DFT results

Ti2VMo2 in No. 139 | r2SCAN meta-GGA (remark: the magnetic order is undecided) | largest atomic moment: 0.44 μB | magnetisation: 0.00 T | size of the spin polarisation at Fermi level: 0.00 % | lead of parallel spins over the best other order: -1 meV per magnetic atom
Zr2Ir2In in No. 127, start: r²SCAN | G0W0 from r²SCAN | lifetime of electrons at 2 eV by G0W0: 10.2 fs | inelastic mean free path of electrons at 2 eV by G0W0: 3.1 nm | lifetime of holes at 2 eV by G0W0: 8.5 fs | inelastic mean free path of holes at 2 eV by G0W0: 2.0 nm | inelastic mean free path of electrons at 5 eV by G0W0: 0.8 nm